| formula | space group | system | theory | remark | result |
|---|---|---|---|---|---|
| Fe (elemental iron) | #229 | diffusion of interstitial N, ferromagnetic | PBEsol + harmonic transition-state theory on rescaled RPBE geometries and vibrations | the same calculation in RPBE missed its lab check on diffusivities | log₁₀[D(100 °C)/(m² s⁻¹)] -15.8; log₁₀[D(400 °C)/(m² s⁻¹)] -11.9; log₁₀[D(800 °C)/(m² s⁻¹)] -10.0; Arrhenius activation energy E_a of diffusion at 400 °C 0.66 eV; log10 of the diffusion pre-exponential factor D_0 (m²/s) at 400 °C -7.0 |
| Mo (molybdenum) | #229 | diffusion of interstitial F | r2SCAN+rVV10 + harmonic transition-state theory on rescaled r2SCAN geometries and vibrations | not checked against measurements; most of the impurity would be trapped at vacancies, so a measured diffusivity would be lower | log₁₀[D(100 °C)/(m² s⁻¹)] -9.7; log₁₀[D(400 °C)/(m² s⁻¹)] -8.5; log₁₀[D(800 °C)/(m² s⁻¹)] -7.9; Arrhenius activation energy E_a of diffusion at 400 °C 0.19 eV; log10 of the diffusion pre-exponential factor D_0 (m²/s) at 400 °C -7.0 |
| Rh (metallic rhodium) | #225 | diffusion of interstitial O | r2SCAN + harmonic transition-state theory | this method missed its lab check on diffusivities | log₁₀[D(100 °C)/(m² s⁻¹)] -26.8; log₁₀[D(400 °C)/(m² s⁻¹)] -17.7; log₁₀[D(800 °C)/(m² s⁻¹)] -13.4; Arrhenius activation energy E_a of diffusion at 400 °C 1.53 eV; log10 of the diffusion pre-exponential factor D_0 (m²/s) at 400 °C -6.2 |
| Ti (titanium) | #194 | diffusion of interstitial C, in the slowest direction, along [001] | PBEsol + harmonic transition-state theory on rescaled r2SCAN geometries and vibrations | the same calculation in r2SCAN missed its lab check on diffusivities | log₁₀[D(100 °C)/(m² s⁻¹)] -32.1; log₁₀[D(400 °C)/(m² s⁻¹)] -20.4; log₁₀[D(800 °C)/(m² s⁻¹)] -15.0; Arrhenius activation energy E_a of diffusion at 400 °C 1.94 eV; log10 of the diffusion pre-exponential factor D_0 (m²/s) at 400 °C -5.8 |
| Ir | Fm-3m | I migration by the interstitial mechanism, on the way I takes a site of Ir and pushes that atom out | r2SCAN+rVV10 + harmonic transition-state theory on rescaled r2SCAN geometries and vibrations | not checked against measurements; the small cell strains the interstitial, raising its energy; the small cell strains the saddle, raising its energy; most of the impurity would be trapped at vacancies, so a measured diffusivity would be lower | log₁₀[D(100 °C)/(m² s⁻¹)] -29.3; log₁₀[D(400 °C)/(m² s⁻¹)] -18.8; log₁₀[D(800 °C)/(m² s⁻¹)] -14.0; Arrhenius activation energy E_a of diffusion at 400 °C 1.74 eV; log10 of the diffusion pre-exponential factor D_0 (m²/s) at 400 °C -5.8 |
| TiC | Fm-3m | H migration by the interstitial mechanism, no tunneling | r2SCAN + harmonic transition-state theory | not checked against measurements; most of the impurity would be trapped at vacancies, so a measured diffusivity would be lower | log₁₀[D(100 °C)/(m² s⁻¹)] -12.3; log₁₀[D(400 °C)/(m² s⁻¹)] -9.6; log₁₀[D(800 °C)/(m² s⁻¹)] -8.3; Arrhenius activation energy E_a of diffusion at 400 °C 0.46 eV; log10 of the diffusion pre-exponential factor D_0 (m²/s) at 400 °C -6.2 |
| CoAl (cobalt monoaluminide) | #221 | diffusion of interstitial F | PBEsol + harmonic transition-state theory on rescaled r2SCAN geometries and vibrations | not checked against measurements; run without spin, though r2SCAN would give the crystal moments; most of the impurity would be trapped at vacancies, so a measured diffusivity would be lower | log₁₀[D(100 °C)/(m² s⁻¹)] -10.2; log₁₀[D(400 °C)/(m² s⁻¹)] -8.8; log₁₀[D(800 °C)/(m² s⁻¹)] -8.1; Arrhenius activation energy E_a of diffusion at 400 °C 0.24 eV; log10 of the diffusion pre-exponential factor D_0 (m²/s) at 400 °C -6.9 |
| Os (osmium) | #194 | diffusion of interstitial O, in the slowest direction, within the (001) plane | r2SCAN+rVV10 + harmonic transition-state theory on rescaled r2SCAN geometries and vibrations | the same calculation in r2SCAN missed its lab check on diffusivities; most of the impurity would be trapped at vacancies, so a measured diffusivity would be lower; reaching this path from the most stable site may cost more | log₁₀[D(100 °C)/(m² s⁻¹)] -37.4; log₁₀[D(400 °C)/(m² s⁻¹)] -23.5; log₁₀[D(800 °C)/(m² s⁻¹)] -17.0; Arrhenius activation energy E_a of diffusion at 400 °C 2.32 eV; log10 of the diffusion pre-exponential factor D_0 (m²/s) at 400 °C -6.1 |
| CuAl2 (copper dialuminide) | #140 | diffusion of interstitial Cl, in the slowest direction, within the (001) plane | r2SCAN + harmonic transition-state theory | not checked against measurements; most of the impurity would be trapped at vacancies, so a measured diffusivity would be lower | log₁₀[D(100 °C)/(m² s⁻¹)] -33.6; log₁₀[D(400 °C)/(m² s⁻¹)] -21.3; log₁₀[D(800 °C)/(m² s⁻¹)] -15.6; Arrhenius activation energy E_a of diffusion at 400 °C 2.05 eV; log10 of the diffusion pre-exponential factor D_0 (m²/s) at 400 °C -6.0 |
| Ru2Al3 | #139 | diffusion of interstitial O, in the slowest direction, along [001] | r2SCAN + harmonic transition-state theory | not checked against measurements | log₁₀[D(100 °C)/(m² s⁻¹)] -39.3; log₁₀[D(400 °C)/(m² s⁻¹)] -24.5; log₁₀[D(800 °C)/(m² s⁻¹)] -17.6; Arrhenius activation energy E_a of diffusion at 400 °C 2.46 eV; log10 of the diffusion pre-exponential factor D_0 (m²/s) at 400 °C -6.0 |
| Pd2Si | P-62m | H migration by the interstitial mechanism, no tunneling, in the slowest direction, along [001] | r2SCAN+rVV10 + harmonic transition-state theory on rescaled r2SCAN geometries and vibrations | not checked against measurements | log₁₀[D(100 °C)/(m² s⁻¹)] -13.1; log₁₀[D(400 °C)/(m² s⁻¹)] -10.3; log₁₀[D(800 °C)/(m² s⁻¹)] -9.1; Arrhenius activation energy E_a of diffusion at 400 °C 0.45 eV; log10 of the diffusion pre-exponential factor D_0 (m²/s) at 400 °C -6.9 |
| Al3Sc | Pm-3m | F migration by the interstitial mechanism | PBEsol + harmonic transition-state theory on rescaled r2SCAN geometries and vibrations | not checked against measurements | log₁₀[D(100 °C)/(m² s⁻¹)] -13.2; log₁₀[D(400 °C)/(m² s⁻¹)] -10.2; log₁₀[D(800 °C)/(m² s⁻¹)] -8.9; Arrhenius activation energy E_a of diffusion at 400 °C 0.48 eV; log10 of the diffusion pre-exponential factor D_0 (m²/s) at 400 °C -6.6 |
| NiAl (nickel monoaluminide) | #221 | diffusion of interstitial B | r2SCAN+rVV10 + harmonic transition-state theory on rescaled r2SCAN geometries and vibrations | not checked against measurements; one hop wasn't confirmed by a DFT saddle, so a barrier may be higher; a lower path may have been missed; most of the impurity would be trapped at vacancies, so a measured diffusivity would be lower | log₁₀[D(100 °C)/(m² s⁻¹)] -10.3; log₁₀[D(400 °C)/(m² s⁻¹)] -8.9; log₁₀[D(800 °C)/(m² s⁻¹)] -8.3; Arrhenius activation energy E_a of diffusion at 400 °C 0.23 eV; log10 of the diffusion pre-exponential factor D_0 (m²/s) at 400 °C -7.2 |
| an extra O atom in amorphous Ta2N | - | mean over cells, no tunneling | RPBE + harmonic transition-state theory on rescaled r2SCAN geometries and vibrations | not checked against measurements; the glass itself settled at a site, which makes this unsure; a most stable site has a host atom moved to another place, and a lower one may have been missed; for H in metallic glasses such barriers are mostly above the measured ones; a learned potential made the glass; may be off by several orders of magnitude | diffusion coefficient at 25 °C as log₁₀(D/(m²/s)) -38.6; diffusion coefficient at 100 °C as log₁₀(D/(m²/s)) -32.2; diffusion coefficient at 400 °C as log₁₀(D/(m²/s)) -20.9 |
| NbN (niobium mononitride) | #187 | diffusion of interstitial H, no tunneling, in the fastest direction, along [001] | PBEsol + harmonic transition-state theory on rescaled r2SCAN geometries and vibrations | not checked against measurements | log₁₀[D(100 °C)/(m² s⁻¹)] -21.5; log₁₀[D(400 °C)/(m² s⁻¹)] -14.3; log₁₀[D(800 °C)/(m² s⁻¹)] -10.9; Arrhenius activation energy E_a of diffusion at 400 °C 1.21 eV; log10 of the diffusion pre-exponential factor D_0 (m²/s) at 400 °C -5.2 |
| Ta (tantalum metal) | #229 | diffusion of interstitial C | r2SCAN + harmonic transition-state theory | this method missed its lab check on diffusivities | log₁₀[D(100 °C)/(m² s⁻¹)] -27.4; log₁₀[D(400 °C)/(m² s⁻¹)] -18.1; log₁₀[D(800 °C)/(m² s⁻¹)] -13.8; Arrhenius activation energy E_a of diffusion at 400 °C 1.54 eV; log10 of the diffusion pre-exponential factor D_0 (m²/s) at 400 °C -6.5 |